Calculated properties

| compound | space group | case | theory | remark | result |
|---|---|---|---|---|---|
| Cr2V3W3 | Fmmm, orthorhombic | - | DFT (r2SCAN) | - | formation energy 0.04 eV/atom |
| AgBaZn2 | R-3m, rhombohedral | neutral boron interstitial defect (B(i)), 32-atom cell, chemical potentials of the pure elements | DFT-PBEsol | - | ΔEf 1.74 eV |
| K4Sb2Zn | R-3m, rhombohedral | - | DFT-PBEsol | without LO-TO splitting | top zone-centre optical mode 282 1/cm |
| AsNV3 | Cmcm, orthorhombic | phosphorus dopant on a nitrogen site (P(N)), site fraction 1/6 | DFT (r2SCAN) | - | substitution energy E_sub 2.80 eV |
| ZrIrNiAl | F-43m | Tl substituting for Al, 1 in 8 | DFT (r2SCAN) | - | cell parameter a 6.262 Å; average distance from the dopant site to its 8 nearest neighbors 2.831 Å; relative change in volume per atom 1.524 % |
| In7P6Sb | P1, triclinic | germanium dopant on a phosphorus site (Ge(P)) (site 4 of 6), site fraction 1/12 | DFT (r2SCAN) | - | cell parameter a 4.206 Å; cell parameter along the b axis 7.352 Å; c-axis lattice parameter 12.89 Å; average distance from the dopant site to its 4 nearest neighbors 2.595 Å; relative change in volume per atom 0.739 % |
| CsCuSe | Cmcm, orthorhombic | - | mBEEF | doubtful: it includes the strain energy of another functional's geometry | formation energy -0.86 eV/atom |
| NbTa2W5 | P-4m2, tetragonal | titanium dopant on a niobium site (Ti(Nb)), site fraction 1/4 | hybrid DFT (HSE06) | - | electronic DOS in a window of about ±0.4 eV centered on the Fermi energy 0.521 states/eV per atom |
| Mg2Zn3S5 | Imm2 | (100) surface, 3.9 Å film | DFT (LDA) | - | E_vac − E_CBM 3.41 eV |
| Ge3SiSn3 | Cm, monoclinic | - | hybrid DFT (HSE06) | - | electronic DOS in a window of about ±0.4 eV centered on the Fermi energy 0.023 states/eV per atom |
| NiO2Rb3 | P4_2/mnm, tetragonal | (100)-oriented surface, film thickness 6.2 Å | hybrid DFT (HSE06) | doubtful: it includes the strain energy of another functional's geometry | surface energy σ 0.44 J/m² |
| PtRh2V | Ama2, orthorhombic | (100)-oriented surface, film thickness 4.3 Å | r2SCAN+SOC | - | electronic DOS in a window of about ±0.2 eV centered on the Fermi energy 1.280 states/eV per atom |
| NbTa3V | C2/m, monoclinic | tungsten dopant on a tantalum site (W(Ta)) (next to 2 Nb, 8 Ta and 4 V), dopant: W, 8.33% | AM05 | doubtful: the k-mesh, or the interpolation on it, may be too coarse | electronic DOS in a window of about ±0.4 eV centered on the Fermi energy 1.345 states/eV per atom |
| ordered WS1.5Se0.5 | Pc, monoclinic | - | HSE06+D3 | - | cell parameter a 6.652 Å; cell parameter along the b axis 6.347 Å; c-axis lattice parameter 5.499 Å; calculated density 8.076 g/cm³; mean nearest-neighbour distance 2.409 Å; conventional unit-cell parameter β 105.9 deg |
| Ni8Cu | I4/mmm | - | AM05 | doubtful: it includes the strain energy of another functional's geometry | formation energy 0.03 eV/atom |
| ordered Ba0.5Sr0.25Ca0.25Te | P2/m, monoclinic | bismuth dopant on a tellurium site (Bi(Te)) (next to 3 Ba, 2 Ca and 1 Sr), site fraction 1/16 | r2SCAN+rVV10 | - | total magnetic moment per cell 1 μB; maximum local spin moment 0.488 μB |
| In2Pd | - | thin film exposing the (111) face, ca. 7 Å thick, outermost indium exchanged for cadmium | DFT-PBEsol | - | mean nearest-neighbour distance 2.696 Å; distance between the outermost atomic planes 4.988 Å; distance from a substituent to the closest unsubstituted atom of the slab 2.715 Å |
| AlAuS2 | C2/c, monoclinic | (001)-oriented surface, film thickness 8.8 Å | hybrid DFT (HSE06) | - | E_vac − E_CBM 3.42 eV |
| BaITe | Immm, orthorhombic | (010)-oriented surface, film thickness 6.5 Å | hybrid DFT (HSE06) | - | E_vac − E_CBM 2.76 eV |
| C2Cr3 | Cmcm, orthorhombic | manganese dopant on a chromium site (Mn(Cr)) (site 1 of 2), site fraction 1/18 | DFT-PBEsol | - | substitution energy E_sub 0.06 eV |
| BrF6HgP | P1, triclinic | atomically thin sheet, number of layers: 1 | HSE06+BSE | - | binding energy of the first direct exciton 2.223 eV; lowest bright exciton energy 1.786 eV |
| Mg5Sb | Cmmm, orthorhombic | - | MACE-MPA-0 (machine-learned potential) | without LO-TO splitting | top zone-centre optical mode 205 1/cm |
| Cs2MnSe2 | Ibam, orthorhombic | neutral interstitial selenium (Se(i)), supercell of 30 atoms | DFT-PBEsol | not the ground state | calculated widest band gap in the vicinity of the Fermi level 0.856 eV; calculated energy of the lowest unoccupied state relative to the highest occupied state 0.856 eV |
| Ba2Zn2PAsO | Cm | Cu substituting for Zn (site 2 of 2), 1 in 8 | DFT-PBEsol | - | calculated widest band gap in the vicinity of the Fermi level 0.534 eV; calculated energy of the lowest unoccupied state relative to the highest occupied state 0.000 eV |